(100)-oriented tetragonal Zn₂SnSiAs₄ surface (I4̄2m), thickness t = 14.2 Å by DFT-r2SCAN => calculated minimum direct band gap 0.417 eV
triclinic InAlPAs (P1), neutral Al vacancy (V_Al) (next to 3 As and 1 P), 32-atom simulation cell, with respect to the elemental phases by DFT-r2SCAN => energy of formation 4.63 eV